DFT results

We ran rev-vdW-DF2 on COH* on Al/Co-terminated CoAl(110) and found that its shortest bond from adsorbate C to surface Co is 1.82 Å, its shortest bond from adsorbate C to surface Al is 2.43 Å, its C-O bond length within the adsorbate is 1.33 Å and its O-H bond length within the adsorbate is 0.98 Å.
When SiI3OC(CH3)(CHC(CH3)(O))* on Si-terminated CoSi2(111) is calculated with rev-vdW-DF2 (remark: a lower, chelated state may have been missed), the shortest bond from adsorbate C to surface Co is 2.24 Å, the shortest bond from adsorbate C to surface Si is 1.95 Å, the shortest bond from adsorbate O to surface Si is 1.72 Å, the longest C-C bond length within the adsorbate is 1.52 Å, the longest C-O bond length within the adsorbate is 1.43 Å and the O-Si bond length within the adsorbate is 1.63 Å.
We ran r2SCAN+rVV10 on CO adsorbed on bare Co(0001) (coverage 1.19 per nm², intact) and found that its shortest bond from adsorbate C to surface Co is 1.96 Å and its largest change in C-O bond length on adsorption is 0.052 Å.
We ran rev-vdW-DF2 on CH2CNHCH adsorbed on Co/Si-terminated CoSi(100) and found that its shortest bond from adsorbate C to surface Co is 1.85 Å, its shortest bond from adsorbate C to surface Si is 1.86 Å, its longest C-H bond length within the adsorbate is 1.10 Å, its longest C-N bond length within the adsorbate is 1.42 Å, its N-H bond length within the adsorbate is 1.02 Å and its C-C bond length within the adsorbate is 1.41 Å.